Calculated properties

Cᵢ in zincblende Si₀.₅Ge₀.₅ (ordered alloy, q = +1, S = 1/2, near-C2v) was studied in HSE06 (remark: sensitive to the k-mesh), where its net spin on all the C atoms equals 0.58 electrons, its net spin on all the Ge atoms equals 0.23 electrons and its net spin on all the Si atoms equals 0.18 electrons.
the gas-phase abstraction Ru(cymene)(tmm) + OH → Ru(cyclo[C(CH(CH3)2)CHCHC(CH2)CHCH])(tmm) + H2O (cymene: p-cymene, tmm: trimethylenemethane) was studied in ωB97X-D3(BJ), where its C-H distance (reacting bond in the first reactant) equals 1.10 Å, its C-H Mayer bond order (reacting bond in the first reactant) equals 0.96, its Hirshfeld charge on the Ru in the first reactant equals 0.34 e and its Hirshfeld charge on the C at the reaction site in the first reactant equals -0.10 e.
Within harmonic transition-state theory on optB88-vdW//rev-vdW-DF2, the elementary step CHNH₂* → NH₂* + CH* on Si-terminated IrSi(011) (b < a < c setting) (remark: the same calculation in rev-vdW-DF2 missed its lab check on barriers) is found to have a log10 of the forward rate constant in s⁻¹ (200 °C) of 9.4, a log10 of the forward rate constant in s⁻¹ (300 °C) of 10.1, a log10 of the forward rate constant in s⁻¹ (400 °C) of 10.6 and a log10 of the backward rate constant in s⁻¹ (300 °C, per site at unit coverages) of 8.0.
Within r2SCAN, Au_Ga in Ga1 N1 (total spin moment of 3 μB in the +1 charge state and 2 μB in the 0 charge state) is found to have a mass-weighted displacement ΔQ between the charge states (+1/0) of 2.67 amu^½ Å and a largest displacement of an atom between the charge states (+1/0) of 0.16 Å.
Within r²SCAN+rVV10//rev-vdW-DF2, the sublimation 1/2 Rh2(C8H10F3N2)4(s) → RhC16F6H20N4(g) (C8H10F3N2 has SMILES CC(C)(C)c1cc(C(F)(F)F)[n-]n1) (molecular solid with I41/a symmetry, 2-formula-unit primitive cell, idealized ordered version of a disordered crystal) (remark: the same calculation in rev-vdW-DF2 missed its lab check on differences between like compounds) is found to have a static sublimation energy (no vibrations) of 367.5 kJ/mol and a sublimation enthalpy at 298 K (estimated as the static energy minus 2RT) of 362.6 kJ/mol.
An O atom (neighbours Ga at 1.79 Å (which has 3 O), In at 2.11 Å (5 O), In at 2.29 Å (5 O); 2.33 Å from the defect) at an O vacancy holding one H (charge +1; as H on metal; the missing O was bonded to 2 In, 1 Ga and 1 Zn; nearest metals Ga at 1.6 Å, Zn at 2.0 Å, In at 2.2 Å, In at 2.6 Å and Zn at 3.3 Å) in amorphous phase of InGaZnO₄ (3 K/ps quench) was studied in HSE06 ΔSCF on r²SCAN geometries (remark: not checked against measurements; a learned potential made the glass; without the cell's charged background, about 0.2 eV higher per unit of positive charge), where its core-level O 1s binding-energy shift (relative to its element's mean in the defect-free film) equals -0.04 eV.
Within r²SCAN ΔSCF, the C_N–Va_O center in sinoite (Si₂N₂O) (charge +1, atom: N with 3 Si at 1.65 to 1.77 Å, 2.7 Å from the defect) (remark: such values missed their lab check) is found to have a core-level N 1s binding-energy shift (relative to the perfect crystal) of 1.56 eV, an initial-state part of the N 1s shift (relative to the perfect crystal) of 1.71 eV and a final-state (screening) part of the N 1s shift (relative to the perfect crystal) of -0.15 eV.
Within r²SCAN on r²SCAN+rVV10 geometries, a C atom (in C2F3O2; bonded to 3 F and C) of reacted CF3COOH (split into C2F3O2 (on Zr) and H (on O)) on hydroxylated monoclinic ZrO2(-111), with 4.5 bridging OH per nm² (coverage 0.75 per nm²) (remark: other products may be lower) is found to have a Bader charge of C (ground state) of 1.82 e.
Within RPBE, Sb_Al in B2 RuAl (Pm3̄m, cubic) (remark: not checked against measurements) is found to have a relaxation volume of 6.4 Å³, a slope of the formation energy with tensile biaxial strain in the (001) plane of -83 meV/% and a slope of the formation energy with tensile strain under uniaxial stress along [100] of -28 meV/%.
Coᵢ in Si (in the lowest-energy configuration along its migration path) was studied in HSE06 (remark: a rival form or path lies close; the same calculation in r2SCAN missed its lab check), where its isotropic principal value of the elastic dipole (positive if it expands the crystal) (charge 0) equals 0.2 eV.
K on In's site in bixbyite In2O3 (Ia-3) (on the 8a site with 6 O neighbours at a mean 2.18 Å) was studied in DD-RSH-CAM (remark: the host's gap may be too wide), where its transition level above valence band (-1/-2) equals 2.25 eV and its transition level below conduction band (-1/-2) equals 1.42 eV.
Within r²SCAN+rVV10 on rescaled rev-vdW-DF2 geometries, one O atom filling a monovacancy 4.4 Å beneath the W(110) surface (O shifts off the site during geometry optimization) (remark: the same calculation in rev-vdW-DF2 missed its lab check on pure metals) is found to have a substitution energy (O taken from gaseous H2O minus H2, W returned to solid W) of 3.42 eV.
a free-standing (101) slab of polar orthorhombic (Pca21) HfO₂ with 8 cation layers (P ∥ c, 1 H₂O(ads) per face, 36 Å² cell) was studied in LDA on r²SCAN+rVV10 geometries (remark: not checked against measurements; it may have no barrier to the lower form; sensitive to the arrangement of H; only metastable), where its vacuum level at the polarization's positive face minus that at its negative face equals -2.00 eV.
SiHOC(CF₃)(CHC(CF₃)(O)) on Ir(211) was studied in rev-vdW-DF2, where its net Bader charge on the adsorbate equals -0.19 e, its work function change on adsorption (one adsorbate per 1.82 nm²) equals 0.24 eV and its highest harmonic wavenumber of the adsorbate equals 3040 cm-1.
Within ωB97M-V//ωB97X-D3(BJ), the gas-phase reaction MoH2Cp2 + Si(OH)(OSiH3)3 → MoH(OSi(OSiH3)3)Cp2 + H2 (second reactant: a molecular model of a lone silanol; surface modeled: silica) is found to have a Eckart tunneling factor at the highest transition state (100 °C) of 1.3, a Eckart tunneling factor at the highest transition state (200 °C) of 1.2, a Eckart tunneling factor at the highest transition state (300 °C) of 1.1 and a Eckart tunneling factor at the highest transition state (400 °C) of 1.1.
Within r²SCAN+rVV10, the reaction N-H* + Hf(NMe2)4 → N-Hf(NMe2)3* + HNMe2 (Hf(NMe2)4 = tetrakis(dimethylamido)hafnium) at a full inhibitor layer of hexafluoroacetylacetone (enol) (bound by Hhfac + NH2* → C5HO2F6* + NH3; 1.7 per nm²) on amorphous Si₃N₄ surface with 4.3 NH₂ nm⁻² and 4.3 NH nm⁻² (1.16 nm² supercell) (remark: one patch of a glass that a learned potential made; the slab has a lower form) is found to have a Bader charge of the reacting Hf atom at the transition state of 2.44 e.